DFT results

Calculations on a surface Ru atom (bonded to O and 9 Ru, and to Br of the adsorbate; 1.1 Å below the adsorbate-free surface's top heavy atom; one of 3 alike) beside reacted HBr (split into Br (on Ru) and H (on Ru)) on O(2×2)/Ru(0001) surface with hcp-site O at 1/4 ML coverage (coverage 0.99 per nm²) with RPBE ΔSCF on r2SCAN+rVV10 geometries (remark: other products may be lower) yield a BE(Ru 3d5/2) relative to the Fermi edge with single-line experimental calibration of 280.18 eV and a Ru 3d5/2 relative binding energy (substrate line set to zero) of 0.19 eV.
Calculations on a surface Ru atom (bonded to 6 Al and 4 Ru, and to Si and I of the adsorbate; 0.3 Å above the adsorbate-free surface's top heavy atom) beside reacted SiI4 (split into ISi (on Ru) and 3 × I (on Ru)) on bare RuAl (110) substrate (coverage 1.00 per nm²) with PBEsol ΔSCF on r2SCAN+rVV10 geometries (remark: its lab check passed, but had no case like this; its calibration, in a metal, may not carry over; other products may be lower) yield a BE(Ru 3d5/2) relative to the Fermi edge with single-line experimental calibration of 279.07 eV.